When YCu6O8I (Fm-3m) (gap: HSE06, wavelength: 193, period: 100, width: 30, height: 100) is calculated with r2SCAN, with independent particles, the optical constant n of the film at a wavelength of 193 nm is 2.23 and the extinction coefficient k of the film at 193 nm is 1.15.

When pilsenite (Bi4Te3) (gap: HSE06, wavelength: 193, period: 100, width: 30, height: 150) is calculated with r2SCAN, with independent particles, the optical constant n of the film at a wavelength of 193 nm is 1.39 and the extinction coefficient k of the film at 193 nm is 1.25.